Simulation summary

WSi2 (I4/mmm) (0.2 atomic percent excess tungsten) was studied in RPBE + transition-state theory with r2SCAN vibrations (remark: the same calculation in r2SCAN missed its lab check on diffusion in compounds; a lower path may exist; may not be converged with the cell's size), where its activation energy for net-transport (non-tracer) diffusion of whole formula units along the c axis at 300 °C equals 3.11 eV, its log10 of the mass-transport (not tracer) diffusion coefficient of whole formula units in cm²/s at 100 °C along the c axis equals -45.3, its log10 of the mass-transport (not tracer) diffusion coefficient of whole formula units in cm²/s at 300 °C along the c axis equals -30.7 and its log10 of the mass-transport (not tracer) diffusion coefficient of whole formula units in cm²/s at 400 °C along the c axis equals -26.6.
MoSi2 (I4/mmm) (0.2 at.% excess Mo) was studied in PBEsol + transition-state theory with r2SCAN vibrations (remark: the same calculation in r2SCAN missed its lab check on diffusion in compounds; a lower path may exist; may not be converged with the cell's size), where its activation energy for net-transport (non-tracer) diffusion of whole formula units along the c axis at 300 °C equals 2.96 eV, its log10 of the mass-transport (not tracer) diffusion coefficient of whole formula units in cm²/s at 100 °C along the c axis equals -43.3, its log10 of the mass-transport (not tracer) diffusion coefficient of whole formula units in cm²/s at 300 °C along the c axis equals -29.3 and its log10 of the mass-transport (not tracer) diffusion coefficient of whole formula units in cm²/s at 400 °C along the c axis equals -25.4.